{"formula": "ZnLi2O2", "sg": "#82", "xc": "HSE06", "calculated energy gap [eV]": 4.17}
{"formula": "PbSiF6", "sg": "#148", "xc": "r2SCAN", "volume per atom [Å³/atom]": 12.0}
{"formula": "CaBaCs2Cl6", "sg": "#225", "xc": "DD-r2SCANH with spin-orbit coupling", "Eg^dir − Eg (DD-r2SCANH) [eV]": 0.00}
{"formula": "VMnO3", "sg": "#2", "case": "double counting: following, kelvin: 600", "xc": "PBEsol+DMFT at 600 K, paramagnetic", "paramagnetic bandgap Eg calculated with DMFT [eV]": 0.6, "DMFT long-time local moment along one axis in the paramagnetic state, maximum over sites [Bohr magnetons]": 4.8, "largest DMFT instantaneous on-site magnetic moment (z component) [Bohr magnetons]": 4.81}
{"formula": "CuNi(OH)2F2", "sg": "Fdd2", "xc": "r2SCAN", "volume per atom [Å³/atom]": 8.6}
{"formula": "BiPmO3", "sg": "#5", "xc": "r2SCAN", "crystal density [g/cm^3]": 8.73, "formation energy ΔEcp relative to the most competing phases [meV per atom]": 64}
{"formula": "MnBiO3", "sg": "#7", "xc": "r2SCAN+U+rVV10", "crystal density [g/cm^3]": 8.31, "density of states at the Fermi level [per eV per atom]": 0.12, "lab value": "MnBiO3 (perovskite): density 8.43 g/cm³ (from unit-cell volume)"}
{"formula": "NbTaN2", "sg": "#187", "xc": "r2SCAN", "bulk modulus B [GPa]": 347}
{"formula": "Ba2TcO4", "sg": "I4/mmm", "xc": "r2SCAN", "net magnetic moment μ [μB per atom]": 0.00}
{"formula": "Bi4CuLa3Ca", "sg": "#160", "xc": "PBE", "net magnetic moment μ [μB per atom]": 0.00}
{"formula": "NaRbS", "sg": "#129", "xc": "HSE06", "net magnetic moment μ [μB per atom]": 0.00}
{"formula": "CrOF", "sg": "#84", "xc": "r2SCAN+U", "ΔHf [eV atom⁻¹]": -2.63}
{"formula": "CoThB4", "sg": "#65", "xc": "r2SCAN", "crystal density [g/cm^3]": 8.73, "energy of cohesion [eV atom⁻¹]": 6.41, "density of states at the Fermi level [per eV per atom]": 0.16}
{"formula": "HgTl2Br4", "sg": "#55", "xc": "PBEsol", "ΔHf [eV atom⁻¹]": -0.64}
{"formula": "ZrTa2B6", "sg": "P63/mmc", "case": "compare: mixture", "xc": "RPBE", "volume calculated with the RPBE functional [Å³/atom]": 9.66, "ΔEf (RPBE) [eV atom⁻¹]": -0.765}
{"formula": "Zr2AgNaF11", "sg": "#2", "xc": "r2SCAN", "calculated direct band gap [eV]": 1.19}
{"formula": "Ag5Li7Sb4", "sg": "#215", "xc": "PBE", "net magnetic moment μ [μB per atom]": 0.00}
{"formula": "CeNa3Cl7", "sg": "#186", "case": "nonmagnetic calculation", "xc": "r2SCAN+rVV10", "calculated direct band gap [eV]": 1.13}
{"formula": "PdFeKF6", "sg": "#99", "xc": "HSE06", "volume per atom [Å³/atom]": 15.6}
{"formula": "CuFe2CrS5", "sg": "Pnma", "xc": "r2SCAN", "volume per atom [Å³/atom]": 18.6}
{"formula": "ZrBeN2", "sg": "#156", "xc": "r2SCAN", "ΔHf [eV atom⁻¹]": -1.37}
{"formula": "Ru2RbO5F", "sg": "#109", "xc": "HSE06", "ΔHf [eV atom⁻¹]": -1.28}
{"formula": "GaMgSe2Br", "sg": "#164", "xc": "HSE06", "calculated direct band gap [eV]": 1.66}
{"formula": "Al2Ca3Ge2", "sg": "#71", "xc": "PBE", "volume per atom [Å³/atom]": 25.1}
{"formula": "V6Ni16Si7", "sg": "Fm-3m", "xc": "r2SCAN+rVV10", "crystal density [g/cm^3]": 7.26, "formation energy ΔEcp relative to the most competing phases [meV per atom]": -16, "energy of cohesion [eV atom⁻¹]": 5.40, "density of states at the Fermi level [per eV per atom]": 0.65}
{"formula": "Ga3NbZr3Tb", "sg": "#12", "xc": "PBE", "remark": "4f moments left out", "net magnetic moment μ [μB per atom]": 0.00}
{"formula": "Hg2CuAsS4", "sg": "#8", "xc": "r2SCAN+rVV10", "volume per atom [Å³/atom]": 22.4}
{"formula": "Rh3CsSe5", "sg": "#12", "xc": "r2SCAN+rVV10", "net magnetic moment μ [μB per atom]": 0.00}
{"formula": "Mo2CuGdK2O10", "sg": "#2", "xc": "r2SCAN", "volume per atom [Å³/atom]": 15.3}
{"formula": "CrMgRb2F6", "sg": "#36", "xc": "HSE06", "redshift of the HSE06 gap Eg upon FM alignment of the moments [eV]": 0.06, "HSE06 band gap in the ferromagnetic state [eV]": 3.90}
{"formula": "NbCs4SbCl12", "sg": "#123", "xc": "r2SCAN+rVV10", "volume per atom [Å³/atom]": 30.5}
{"formula": "CsRh4Zn2Si2", "sg": "P4/mmm", "xc": "r2SCAN", "volume per atom [Å³/atom]": 19.5}